DFT results

AlSc2N3 in P-3m1, #164; LDA; atomic volume 10 Å³ per atom